DFT results

Calculations on an In atom (bonded to 6 O at 2.07 to 2.41 Å) in a-InGaZnO (In:Ga:Zn = 4:1:1) (defect-free quenched configuration #6) with r2SCAN with semicore states (remark: such values missed their lab check, which had only other elements; a learned potential made the glass; the sign means little, as η is near 1) yield a ¹¹⁵In quadrupolar coupling constant C_Q of -281 MHz.

With HSE06 hybrid DFT, we obtain for the oxygen vacancy (V_O) close to the interface of arsenic-terminated In₀.₅Ga₀.₅As(001) with Al₂O₃ (in amorphous Al₂O₃, 5.2 Å from interface 1, where the upper (001) face of In₀.₅Ga₀.₅As, terminated by As, meets Al₂O₃, with 3 bonds to Al) (remark: one site in one model; one charge is only metastable; the glass itself may hold the carrier; not converged with the cell's size; a lower structure may be missing; this method missed its lab check) a thermodynamic charge-state transition energy (+2/0) measured from the valence band top of amorphous Al₂O₃ of 4.78 eV and an energy from the +2/0 transition level up to the amorphous Al₂O₃ CBM of 0.65 eV.

Calculations on Pca2_1 Hf₀.₅Zr₀.₅O₂:Ca with 3.12% Ca on the cation sublattice and 1.56% compensating plus 1.56% uncompensated V_O on the O sublattice (zero pressure, one Zr₁₆Hf₁₅CaO₆₂ SQS) with r2SCAN+rVV10 (remark: not checked against measurements) yield a theoretical band gap E_g (counting any defect levels) of 1.63 eV.

With DD-RSH-CAM, we obtain for Bi on Se's site in monoclinic As2Se3 in P21/c (on the 4e site with 2 As neighbours at a mean 2.45 Å) (remark: this method missed its lab check on levels) a ZPL energy for hole capture by the -1 charge state of 1.21 eV, a d_FC (hole capture, initial charge state -1) of 0.13 eV, a mean energy of the phonons coupled to hole capture by a centre of charge -1 of 21 meV, a HR factor S, lower limit (h⁺ capture, charge state -1) of 6.3, a classical hole capture barrier (q = -1) of 2.18 eV and a luminescence peak if a centre of charge -1 captures a hole radiatively of 1.07 eV.

With HSE06 hybrid DFT, we obtain for a substitutional Pb impurity at the Ga site in wurtzite GaN (charge 0, spin 1/2, about C3v symmetry, nucleus: N with 3 Ga at 1.92 Å and 1 Pb at 2.25 Å, with the most spin) a ¹⁴N HFC principal value A_ii (lowest in magnitude) of 48.4 MHz, a ¹⁴N principal hyperfine coupling constant (middle by magnitude) of 48.4 MHz, a ¹⁴N hyperfine A-tensor eigenvalue with the largest absolute value of 78.4 MHz and a core spin-polarisation contribution to the ¹⁴N Fermi contact term of -9.38 MHz.

Calculations on Bi-substituted In₂O₃ (Ia-3, 3.12% of In atoms replaced, dopant density 9.5×10²⁰ cm⁻³) (periodic neutral impurity centers of point group -3, first coordination shell of 6 O, pristine r2SCAN lattice vectors, non-SOC calculation) with TASK on r2SCAN geometries (remark: not checked against measurements; another form is close in energy, and other methods may prefer it) yield a doped-to-undoped conduction band velocity ratio at the filling level for one electron per dopant, corrected for supercell band folding of 0.96, an unfolded CB spectral weight at E_F assuming 1 e⁻ per dopant of 86 %, a Bi character of the conduction band at the Fermi level corresponding to one electron per dopant of 1.7 % and a wavefunction weight of the undoped conduction band on the replaced atom, at the nominal Fermi level for one electron per impurity atom of 1.7 %.

With optB88-vdW//rev-vdW-DF2, we obtain for the overall deposition reaction PtF₆(g) + 3/2 Si₂H₆(g) → Pt(s) + 3 SiF₂(g) + 9/2 H₂(g) (remark: this method missed its lab check, putting depositions too far uphill) an E_elec(products) − E_elec(reactants) of -12.04 eV, a reaction free energy at 200 °C with each gas at 1 bar of -15.44 eV, a reaction free energy at 300 °C with each gas at 1 bar of -16.09 eV and a reaction free energy at 400 °C with each gas at 1 bar of -16.73 eV.

Calculations on Au at an interstitial site in C-type Sc₂O₃ with DD-RSH-CAM (remark: a lower state may be missing; spin-orbit coupling matters here, and is left out; less sure for a partly filled d or f shell; an unsure finite-size correction; a charge may not be stable; the carriers may be the host's own; the host's gap may be too wide; this method missed its lab check) yield an ε(+5/+4) − E_v of 1.11 eV and an E_c − ε(+5/+4) of 6.16 eV.

Calculations on the reaction N2* → 2 N* on Si-terminated tetragonal WSi2(112) precovered with 14.5 Si per nm² (1.24 nm² cell) with RPBE//rev-vdW-DF2 (remark: the barrier may be far too high, as the path may not begin at the reactant's lowest pose; the search may have missed a lower arrangement of the layer) yield an E_a of the reverse step, with the products adsorbed apart as the reference of 4.04 eV, an apparent activation barrier, referenced to the gas-phase reactant of 1.48 eV and a coverage-induced shift of the transition-state energy from its clean-surface value, both relative to the gas phase of -0.21 eV.

With r2SCAN on HSE06 geometries, we obtain for Zn at an interstitial site in zincblende SiGe (an ordered alloy, charge +1, spin 1/2, about Td symmetry, nucleus: Si with 4 Ge at 2.40 Å, 4.63 Å from the atom with the most spin, mean of 12 alike) a local spin population from Voronoi analysis of 0.013 electrons.

With HSE06 on r2SCAN geometries, we obtain for an O atom (bonded to 2 In and 1 Ga; 3.32 Å from the defect) at an O vacancy (charge 0; the missing O was bonded to 1 In, 1 Ga and 2 Zn; nearest metals Ga at 1.3 Å, Zn at 1.8 Å, Zn at 1.9 Å, In at 2.4 Å and In at 3.3 Å) in amorphous In-Ga-Zn oxide (In:Ga:Zn = 2:3:1) (remark: such values missed their lab check; a learned potential made the glass) an oxygen-17 quadrupolar coupling C_Q of 5.92 MHz.

With r2SCAN meta-GGA, we obtain for an O interstitial paired with an O interstitial in β-Ga₂O₃ in C2/m, no. 12 (charge 0, at a 3-fold site of O, C1 but nearly Cs symmetry, local vibrational mode: the 2nd highest of 2, mainly a stretch of O-O) (remark: its lab check passed, but had no case like this) a ¹⁶O → ¹⁸O isotope shift of the harmonic frequency (both defect O atoms substituted) of -23.3 1/cm and an isotopic shift in harmonic frequency on substituting ¹⁸O for ¹⁶O at a site 1.47 Å from the defect's O of -30.0 1/cm.

With rev-vdW-DF2, we obtain for MoCl5 adsorbed on Mo(321) precovered with 7.2 CH3 per nm² (1.11 nm² cell) (remark: the layer rearranges into a higher form than its reference, and a lower one may exist; the search may have missed a lower arrangement of the layer) a net Bader charge of the adsorbate of -1.77 e, a ΔWF on adsorption of 1.04 eV and a highest unscaled harmonic adsorbate frequency ω_max of 369 1/cm.

With HSE06 hybrid DFT, we obtain for a substitutional O impurity at the N site paired with a substitutional Si impurity at the B site in c-BN (charge +1, spin 1/2, about Cs symmetry, nucleus: B with 4 N at 1.56 to 1.58 Å, 2.44 Å from the atom with the most spin) (remark: this charge is never the stable one; in a test radical the isotropic part was over 25% off the all-electron value) a smallest-magnitude ¹¹B A-tensor principal component of 4.10 MHz, a middle ¹¹B hyperfine tensor eigenvalue (ordered by magnitude) of 4.73 MHz, a largest-magnitude principal value of the ¹¹B hyperfine tensor of 5.96 MHz and a core polarisation term of the ¹¹B isotropic HFCC of -0.01 MHz.

With GGA-PBEsol, we obtain for the band of the O-H stretch of OH bonded to two Al (the higher in wavenumber of 2 such; 3 modes per cell) at the reacting site before the step O-H* + SiPh(OMe)3 → O-SiPh(OMe)2* + MeOH on surface-hydroxylated α-Al₂O₃(0001) with bridge-bonded OH at an areal density of 15.3 nm⁻² (1.4 nm² surface cell) (remark: not checked against measurements; rough, from few k-points) a sum of the two in-plane components of the infrared intensity per cell of 15 km/mol.

With r2SCAN meta-GGA, we obtain for a Ga atom (bonded to 4 O; 3.51 Å from the defect) at interstitial H (charge -1; as a hydroxyl; nearest metals Zn at 2.3 Å, In at 2.4 Å, In at 2.5 Å, In at 3.0 Å and In at 3.2 Å) in amorphous In-Ga-Zn oxide (In:Ga:Zn = 3:1:1) (remark: such values missed their lab check; a learned potential made the glass; it may ionize in a larger cell; metals trap two of the electrons, and in HSE06 such forms are almost never as stable as charge +1) a C_Q(⁷¹Ga) of 26.5 MHz and a quadrupolar asymmetry parameter η_Q of 0.33.